Computed values

Task: estimate the transition-state theory on rev-vdW-DF2//r2SCAN+rVV10 result for the reaction HfCp2Me2 → Hf(C5H5)2Me* + Me* (HfCp2Me2 = bis(cyclopentadienyl)dimethylhafnium) at a full inhibitor layer of 3-hexyne (bound by hexyne → C6H9* + ½ H2; 2.7 per nm²) on Cu (111), bare (supercell area 1.48 nm², p_gas = 10 Pa) (remark: not checked against measurements; from a constrained structure, not a true saddle; the inhibitors move aside, over an unknown barrier; with estimated vibrations).
Answer: Arrhenius activation energy of the reaction from the adsorbed state at 250 °C 1.61 eV, log10(k/s⁻¹) from the adsorbed state at 250 °C -3.5 and log10 of the forward rate per site in s⁻¹ at 250 °C, ignoring the reverse reaction -13.4

Q: What does transition-state theory on rev-vdW-DF2//r2SCAN+rVV10 give for the reaction [C4H4N]* + Mo(CO)6 → [C4H4N]Mo(CO)5* + CO at a full inhibitor layer of pyrrole (bound by pyrrole → C4H4N* + ½ H2; 3.9 per nm²), less one molecule per cell, on bare TiN(100) slab (supercell area 1.78 nm², p_gas = 10 Pa) (remark: not checked against measurements; from a constrained structure, not a true saddle; with estimated vibrations)?
A: The log10 of the site-normalised net rate (s⁻¹) at 350 °C, parallel reactions not considered is -9.2.

Q: What does r2SCAN+rVV10 give for tricarbonyl(trimethylenemethane)ruthenium adsorbed on Ru(0001), with a full layer of H in fcc hollows (1.01 nm² cell) (remark: not checked against measurements)?
A: The molecular E_ads, negative for exothermic adsorption is -0.53 eV.

Q: What does r2SCAN+rVV10 give for the reaction [C4H12NSi]* + Mo(MeCp)(CO)2(NO) → [C4H12NSi]Mo(MeCp)(CO)(NO)* + CO (Mo(MeCp)(CO)2(NO) = dicarbonyl(methylcyclopentadienyl)(nitrosyl)molybdenum) at a full inhibitor layer of bis(dimethylamino)dimethylsilane (bound by SiMe2(NMe2)2 + H* → SiC4H12N* + C2H7N; 2.1 per nm²), less one molecule per cell, on amorphous SiO2 with 4.1 OH per nm² (1.45 nm² cell) (remark: not checked against measurements; one patch of a glass that a learned potential made; the reference layer relaxed to a lower form; the slab has a lower form)?
A: The ΔE, separated reactants → adsorbed products is 1.01 eV and the ΔE_rxn (separated reactants → separated products) is 1.01 eV.

Task: estimate the transition-state theory on ωB97M-V//r2SCAN+rVV10 result for HfCl4 adsorbed on a full inhibitor layer of benzotriazole (bound by benzotriazole + OH* → C6H4N3* + H2O; 4.2 per nm²), less one molecule per cell, on a-HfO2 (6.7 OH/nm²) (in-plane cell area 1.19 nm²) (remark: not checked against measurements; it binds more strongly between the inhibitors; one patch of a glass that a learned potential made; rates may be too high at low temperature; with estimated vibrations).
Answer: Arrhenius activation energy for molecular desorption (250 °C) 1.27 eV, log10 of the first-order rate constant for molecular desorption in s⁻¹ at 150 °C 3.7, log10 of the first-order rate constant for molecular desorption in s⁻¹ at 250 °C 6.6 and log10 of the first-order rate constant for molecular desorption in s⁻¹ at 350 °C 8.5

Task: estimate the rev-vdW-DF2//r2SCAN+rVV10 result for the reaction NiCp2 → NiC10H10* (in which the surface's Si-Si bond parts; NiCp2 = bis(cyclopentadienyl)nickel) on H-capped silicon (100)-(2×1) surface, one H on each atom of the dimers (in-plane cell area 1.18 nm²) (remark: not checked against measurements).
Answer: ΔE, separated reactants → adsorbed products -1.09 eV

Task: estimate the transition-state theory on optB88-vdW//r2SCAN+rVV10 result for the reaction HfCl4 → HfCl3* + Cl* at a full inhibitor layer of 1-octanethiol (bound by OctSH → C8H17S* + ½ H2; 6.1 per nm²), less one molecule per cell, on bare W(110) (1.48 nm² cell, gas at 10 Pa) (remark: not checked against measurements; from a constrained structure, not a true saddle; the inhibitors move aside, over an unknown barrier; the top may be a constrained point on the way into the layer; with estimated vibrations).
Answer: Arrhenius activation energy of the reaction from the adsorbed state at 250 °C 1.10 eV, log10(k/s⁻¹) from the adsorbed state at 250 °C 1.5, log10 of the back-reaction rate constant in s⁻¹ at 250 °C 5.6 and log10 of the forward rate per site in s⁻¹ at 250 °C, ignoring the reverse reaction -7.9